Within LC-ωPBE-D3(BJ)/SMD//B3LYP-D4, hydrolytic cleavage of the silicon–nitrogen bond of the SiCN model compound SiF3-NHSi(CH3)3 by H3O⁺ in aqueous acid (associative attack at 1 molar etchant, with 3 more water molecules included explicitly) (remark: this method missed its lab check; the change with temperature is unreliable; probably too high, as the hydronium must stay beside the bond; ωB97M-V's Si-N barriers are far below those from measured etch rates) is found to have a common logarithm of the transition-state theory (TST) rate per bond per second in 1 molar etchant at 80 °C of 3.2 and a common logarithm of the transition-state theory (TST) rate per bond per second in 1 molar etchant at 160 °C of 3.1. the transition state of the gas-phase silylation Cu(dmap)2 + SiH2Cl2 → Cu(SiHCl2)(dmap) + Hdmap (doublet path, step 1 of 2; Hdmap: 1-dimethylamino-2-propanol, dmap: 1-dimethylamino-2-propoxide) was studied in ωB97X-D3(BJ), where its Cu–O separation for the bond that undergoes scission in the reaction equals 1.97 Å, its Cu-O Mayer bond order (bond broken by the reaction) equals 0.97, its H–Si separation for the bond that undergoes scission in the reaction equals 1.79 Å, its H-Si Mayer bond order (bond broken by the reaction) equals 0.69, its distance between the Cu and Si atoms that become bonded in the reaction equals 3.55 Å and its Mayer bond index of the Cu-Si bond that the reaction creates equals 0.03. monolayer HfSSe on monolayer HfS2, S-Hf-Se from the bottom, in AbC BcA stacking (stacking sequence read from the bottom up, capital letters denote anions, lattice-matched by strain) was studied in LDA (remark: not checked against measurements), where its valence band maximum with respect to the top-surface vacuum level equals -5.740 eV and its conduction band minimum relative to the top vacuum level equals -5.556 eV. Within rev-vdW-DF2, solid Ga(CH2SiMe3)3 (CH2SiMe3 has SMILES C[Si](C)(C)[CH2-]) (molecular crystal, space group P-1, Z = 2 in the primitive cell, hypothetical structure based on the In analogue) is found to have a lowest optic mode frequency at the Brillouin-zone centre of 36 cm⁻¹. Pca2₁ Hf0.25Zr0.75O2 with 6.25% Ga on cation sites, compensated by vacancies on 1.56% of O sites (mechanically free, single SQS configuration Zr23Hf7Ga2O63, uniform polarization flip, spacer layers turn polar and polar layers turn into spacers) was studied in LDA (remark: not checked against measurements), where its energy barrier to polarisation reversal, ΔEb equals 36.6 meV per formula unit, its energy difference between the reversed and initial states at fixed dopant positions equals 25.4 meV per formula unit and its spontaneous polarization Ps (half the switched charge along c) equals 47.1 μC/cm2. Atomic silicon adsorbed on the (111) surface of copper (No. 225) (unreconstructed vicinal (557) surface, close-packed A-type steps (square microfacet), terrace width 12.4 Å, one Si per 7.6 Å of step edge, adsorbed mid-terrace and bonded to 4 terrace Cu) was studied in GGA-PBEsol (remark: converged only to about 0.04 eV), where its work function minus that of the bare surface equals 0.00 eV. Within HSE, Mg at the Si position next to Ti at the Si position (Mg(Si)–Ti(Si)) in 4H-silicon carbide (4H polytype, charge -1, spin 1/2, on the quasi-cubic site of Si and the quasi-cubic site of Si, about C1 symmetry, nucleus: Si with 4 C at 1.85 to 1.88 Å, 1.85 Å from the atom with the most spin) (remark: the isotropic part lacks core polarization) is found to have an isotropic hyperfine interaction with the ²⁹Si nucleus of 30.3 MHz and an A_dip(²⁹Si) (A∥ = A_iso + 2A_dip) of 0.70 MHz. Within rev-vdW-DF2, the decomposition of Al(C2H5)3* to Al(C2H5)2* + C2H5* on F-covered Al/Ir-terminated IrAl(110) at 9.8 F/nm² (in-plane cell area 1.02 nm²) (remark: this method missed its lab check on clean surfaces' barriers; the surface itself rearranges; an adsorbed state may be short-lived; it may split as it lands; the layer has a lower arrangement that the search missed; the saddle has no imaginary mode on a rigid slab; the search may have missed a lower arrangement of the layer; may include a further rebuilding of the surface) is found to have an energy barrier for the surface reaction from the adsorbed initial state of 0.00 eV. Within TASK on r2SCAN+rVV10 geometries, γ-InSe in space group R3m with P on 3.12% of its Se sites, N(P) = 5.3×10²⁰ cm⁻³ (bulk, supercell with neutral dopants, site next to 3 In in the lower (−z) half-layer, fixed undoped r2SCAN+rVV10 lattice, Wyckoff site symmetry 3m, spin-orbit coupling omitted) (remark: the same calculation in HSE06 missed its lab check; another form is close in energy, and other methods may prefer it) is found to have a computed change in Eg on adding as many holes to the undoped host in jellium of 0.018 eV, a shift of the absorption edge to higher energy in the dopant-free host with the same number of holes in jellium of 0.624 eV, a hole effective mass from the plasma frequency (undoped host in jellium, same p) of 0.581 m₀ and a bare plasma frequency ωp of the pristine host at equal hole density in a uniform neutralising background of 1.12 eV. Within LAK on r2SCAN geometries, heavily doped CdTe (F-43m) with 1.56% substitution of Te by N ([N] = 2.3×10²⁰ cm⁻³) (non-SOC calculation, ordered array of charge-neutral dopants, undoped r2SCAN+rVV10 cell parameters) (remark: not checked against measurements) is found to have a v_doped/v_undoped (band velocity at the Fermi surface, supercell folding corrected) of 0.96, a retained spectral weight (unfolded band, Fermi surface) of 97 %, a fraction of the band's weight on nitrogen at the Fermi surface of 1.4 % and a site-projected band weight at the Fermi surface (replaced atom, before doping) of 1.3 %. Within LAK on r2SCAN geometries, a Zn atom (bonded to 4 O; 3.12 Å from the defect) at an O vacancy with one H 3.1 Å away (charge -1; as H on metal; the missing O was bonded to 1 In, 1 Ga and 2 Zn; the metals nearest to the vacant site are In at 1.7 Å, In at 2.1 Å, Zn at 2.2 Å, Ga at 2.7 Å and Zn at 3.2 Å) in amorphous 1:1:2 indium-gallium-zinc oxide (remark: such values missed their lab check; a learned potential made the glass; metals trap two of the electrons, and in HSE06 such forms are almost never as stable as charge +1; includes a lasting rearrangement of the glass) is found to have a C_Q(⁶⁷Zn) of -16.2 MHz. the transition state of the gas-phase protolysis WH2Cp2 + (CH3)3CNH2 → WH((CH3)3CNH)Cp2 + H2 (S = 0 pathway) was studied in ωB97X-D3(BJ), where its magnitude of the imaginary vibrational frequency equals 543 cm⁻¹, its W–H distance for the extra bond between the two reactants equals 2.50 Å, its W–H Mayer BO (additional inter-reactant bond) equals 0.14 and its sum of Hirshfeld charges on the atoms of the first reactant equals -0.14 e. Ga on Al's site next to Zr on Al's site in wurtzite AlN (P63mc) (charge 0, spin 1/2, about Cs symmetry, nucleus: N with 3 Al at 1.85 to 1.87 Å and 1 Zr at 2.14 Å, 2.14 Å from the atom with the most spin) was studied in r2SCAN on HSE06 geometries (remark: the sign means little, as η is near 1), where its ¹⁴N nuclear quadrupole coupling constant equals 0.56 MHz. An O atom (bonded to 3 Ga; 3.04 Å from the defect) at an O vacancy (charge +2; the missing O was bonded to 3 Ga; nearest metals Ga at 2.1 Å, Ga at 2.2 Å, Ga at 3.0 Å, Ga at 3.1 Å and Ga at 3.3 Å) in Ga2O3 in the amorphous state was studied in HSE06 on r2SCAN geometries (remark: such values missed their lab check; a learned potential made the glass), where its electric quadrupole coupling constant C_Q of the O-17 nucleus equals 3.97 MHz. A Zn atom (bonded to 4 O and 1 H; to 5 O without the defect; 2.17 Å from the defect) at interstitial H (charge -1; as H on metal; nearest metals Zn at 1.9 Å, In at 1.9 Å, Zn at 2.1 Å, Zn at 2.2 Å and In at 3.4 Å) in amorphous 2:1:3 indium-gallium-zinc oxide was studied in LAK on r2SCAN geometries (remark: such values missed their lab check; a learned potential made the glass; usually not the lowest form at this charge; includes a lasting rearrangement of the glass), where its C_Q(⁶⁷Zn) equals -18.2 MHz. Within ωB97M-V//ωB97X-D3(BJ), the gas-phase protolysis Ti(CH3)2Cp2 + HI → Ti(CH3)2CpI + CpH (remark: this method missed its lab check on transition metals' reaction enthalpies) is found to have an enthalpy change of the reaction at 298 K of -8.8 kJ mol⁻¹, a ΔrG(100 °C, 1 bar) of -30.8 kJ mol⁻¹, a ΔrG(200 °C, 1 bar) of -36.4 kJ mol⁻¹, a ΔrG(300 °C, 1 bar) of -41.9 kJ mol⁻¹ and a ΔrG(400 °C, 1 bar) of -47.3 kJ mol⁻¹. Within PBEsol on r2SCAN geometries, an extra Ir atom in amorphous MgAl2O4 (mean over cells' lowest sites) (remark: not checked against measurements; a learned potential made the glass) is found to have a (3+/1+) CTL above the VBM of 0.94 eV and a (1+/1-) CTL above the VBM of 2.21 eV. The recoil ejection of HfF from the surface of fluorinated monoclinic HfO2(-111) with 18.3 × 10¹⁴ F atoms/cm² (single-trajectory MD, 12.42 eV recoil of the whole HfF group along the outward surface normal, 4 Hf-O and 4 Hf-F bonds to the surface, Hf 2.02 Å below the highest atom, 1.31 nm² cell, 0 K) was studied in r2SCAN molecular dynamics (remark: may be off, as the trajectory didn't conserve energy well), where its potential energy gain after 15.71 fs equals 0.80 eV, its potential energy gain after 32.27 fs equals 1.42 eV, its potential energy gain after 47.99 fs equals 2.41 eV, its potential energy gain after 67.23 fs equals 3.68 eV, its potential energy gain after 85.19 fs equals 4.97 eV and its potential energy gain after 109.19 fs equals 5.78 eV. the aqueous oxidation of the Si-H bond of SiH2(SiH3)-H (a cluster model of silicon) by peracetic acid (3 further explicit waters, etchant at 1 mol/L, one-step oxidation) was studied in r2SCAN-D4/SMD//B3LYP-D4 (remark: this method missed its lab check), where its G_rel of the reactant complex (RC) at 25 °C, with the infinitely separated reactants set to zero equals 25.3 kJ mol⁻¹, its Gibbs energy of the transition state relative to the separated reactants (Si-O forms, H-O forms, Si-H breaks, O-O breaks and H transfer, 25 °C) equals 94.4 kJ mol⁻¹ and its free energy of the product complex with respect to the isolated reactants at 25 °C equals -385.8 kJ mol⁻¹. Within PBE0-D3(BJ)//ωB97X-D3(BJ), the product complex of the gas-phase ligand exchange Ni(CH2CHCH2)Cp + SiCl(CH3)3 → NiCpCl + Si(CH2CHCH2)(CH3)3 (singlet) (remark: not checked against measurements) is found to have a H − H(separated reactants) at 298 K of 8.7 kJ mol⁻¹. Within transition-state theory with Eckart tunneling on PBE0-D3(BJ)//ωB97X-D3(BJ), the gas-phase abstraction NbH3Cp2 + NH2 → NbH2Cp2 + NH3 (remark: not checked against measurements; overstated, as the saddle lies below the reactants) is found to have a log10 k at 100 °C (high-pressure limit, k in cm³ molecule⁻¹ s⁻¹) of -10.7, a log10 k at 200 °C (high-pressure limit, k in cm³ molecule⁻¹ s⁻¹) of -11.1, a log10 k at 300 °C (high-pressure limit, k in cm³ molecule⁻¹ s⁻¹) of -11.3 and a log10 k at 400 °C (high-pressure limit, k in cm³ molecule⁻¹ s⁻¹) of -11.4. An O atom (bonded to 2 In and 2 Zn; 3.40 Å from the defect) at an O vacancy with one H 3.5 Å away (charge -1; as H on metal; the missing O was bonded to 1 In and 3 Zn; the metals nearest to the vacant site are In at 1.6 Å, Zn at 1.9 Å, Zn at 2.6 Å, Zn at 2.6 Å and Zn at 3.0 Å) in amorphous In-Zn-O with In:Zn = 1:5 was studied in LAK on r2SCAN geometries (remark: such values missed their lab check; a learned potential made the glass; metals trap two of the electrons, and in HSE06 such forms are almost never as stable as charge +1; includes a lasting rearrangement of the glass), where its electric quadrupole coupling constant C_Q of the O-17 nucleus equals 1.31 MHz. An O atom (neighbours Ga at 1.82 Å (which has 4 O), Zn at 1.95 Å (4 O), Ga at 2.01 Å (4 O); 2.88 Å from the defect) at an O vacancy (charge 0; the missing O was bonded to 3 Ga; nearest metals Ga at 1.5 Å, Ga at 1.5 Å, Ga at 2.0 Å, Ga at 3.2 Å and Zn at 3.3 Å) in amorphous Ga-Zn-O with Ga:Zn = 5:1 (smeared by 1 eV, energy axis anchored to the peak position measured for ZnO) was studied in LAK with a full core hole on r2SCAN geometries (remark: such values missed their lab check; a learned potential made the glass), where its E_onset (O K-edge, σ = 0.25 Mb) equals 531.69 eV, its E_centroid (O K-edge XAS, 528–548 eV) equals 538.19 eV, its energy position of peak 1 of 2 in the O K-edge X-ray absorption near-edge structure equals 535.1 eV and its O K-edge absorption peak energy (2nd of 2 peaks) equals 539.0 eV. Within DD-r2SCAN, Se on As's site in zinc-blende AlAs (F-43m) (in its lowest form at each charge) (remark: not checked against measurements) is found to have a relaxation volume for q = +1, EF at the VBM of 0.8 Å^3, a relaxation volume in charge state +1 with the Fermi level at the conduction band minimum of -2.1 Å^3, a biaxial strain coefficient of the formation energy ((001) plane, tensile strain positive) in charge state +1, Fermi energy at the valence-band maximum of -4 meV/% and a strain derivative of the defect formation energy under uniaxial tension along [110], charge state +1, Fermi level at the VBM of -2 meV/%. Within B3LYP-D4/C-PCM, the first TS of aqueous H2O2-mediated In-As bond oxidation in the InAs model cluster In(OH)2(H2O)-AsH2 (1 further explicit water, etchant at 1 mol/L, multistep oxidation; at this point: As-O forms and O-O breaks) is found to have a length of the In–As bond to the leaving group of 2.613 Å and a magnitude of the imaginary vibrational frequency of 511 cm⁻¹. Within rev-vdW-DF2//r2SCAN+rVV10, the reaction Hf(CH3CN)2* + 4 F* → Hf vacancy + HfF4(CH3CN)2(g) at a top Hf atom (originally bonded to 6 F) on HfF4 (100) (surface area of 1.52 nm² per cell) (remark: not checked against measurements; a state may be metastable) is found to have an etch product desorption energy of 3.87 eV. Within detailed balance with unit sticking on r2SCAN+rVV10//rev-vdW-DF2, CHCCHO adsorbed on the Rh (100) facet (remark: the same calculation in rev-vdW-DF2 missed its lab check on binding energies) is found to have a log10 k_des (s⁻¹) at 200 °C of -29.0, a log10 k_des (s⁻¹) at 300 °C of -20.6 and a log10 k_des (s⁻¹) at 400 °C of -14.7. Within ωB97M-V/C-PCM//B3LYP-D4, hydrolytic cleavage of the germanium–oxygen bond of the SiGe model compound Ge(SiH3)3-OH by H3O⁺ in aqueous acid (associative attack at 1 molar etchant, with 3 more water molecules included explicitly) (remark: this method missed its lab check; a structure keeps a stray imaginary mode) is found to have a G(adduct intermediate) − G(separated reactants) at 25 °C of 15.0 kJ mol⁻¹. Within r2SCAN on r2SCAN+rVV10 geometries, a surface Zr atom (bonded to 6 O, and to C of the adsorbate; 0.9 Å below the adsorbate-free surface's top heavy atom) beside intact adsorbed AlMe2Cl on bare monoclinic ZrO2(-111) (coverage 0.75 per nm²) is found to have a Bader charge on Zr in the ground state of 2.65 e and a Bader charge of Zr with the core hole (hole charge included) of 2.67 e. the aqueous equilibrium [V(H2O)6]³⁺ + NO3⁻ ⇌ [V(NO3)(H2O)5]²⁺ + H2O (ligand, in any protonation state: nitrate) was studied in ωB97M-V/SMD//B3LYP-D4 with no outer waters (remark: this method missed its lab check; the method's mean absolute error on like measurements is 9.3 log units), where its log10 of the complex formation constant at 25 °C equals 4.6 and its ΔG°_rxn(25 °C) equals -26.1 kJ mol⁻¹. An O atom (of a hydroxyl; neighbours Zn at 2.07 Å (which has 5 O), In at 2.25 Å (6 O), In at 2.31 Å (6 O); H at 0.969 Å; 0.97 Å from the defect) at interstitial H (charge -1; as a hydroxyl; nearest metals Zn at 2.4 Å, In at 2.5 Å, Zn at 2.7 Å, In at 2.8 Å and In at 3.0 Å) in amorphous 4:1:1 indium-gallium-zinc oxide was studied in LAK on r2SCAN geometries (remark: such values missed their lab check; a learned potential made the glass; it may ionize in a larger cell; metals trap two of the electrons, and in HSE06 such forms are almost never as stable as charge +1), where its electric quadrupole coupling constant C_Q of the O-17 nucleus equals -6.89 MHz and its asymmetry parameter of the nuclear quadrupole interaction equals 0.22. Within rev-vdW-DF2, the reaction BH2OC(CH3)(CHC(CH3)(O))* → BHOC(CH3)(CHC(CH3)(O))* + H* on Mo(321) (remark: this method missed its lab check; a lower, chelated state may have been missed) is found to have an energy barrier for the surface reaction from the adsorbed initial state of 0.20 eV.